DFT results

According to r2SCAN+rVV10, a surface O atom (bonded to Si, and to Si of the adsorbate; 0.4 Å below the adsorbate-free surface's top heavy atom; one of 2 alike) beside the adsorbed product of the step O-H* + O-SiPh(OMe)2* → (O)2SiPh(OMe)* + MeOH (earlier: SiPh(OMe)3 binds at O-H and loses OMe as MeOH) on OH-terminated amorphous SiO2 (4.1 OH nm⁻²) (0.69 nm⁻² coverage) (remark: one small patch, and a learned potential made the glass; the surface is metastable, as it has a lower form; the product may have lower forms) has a bond length O-Si of 1.62 Å and a bond length O-Si (to the adsorbate) of 1.63 Å.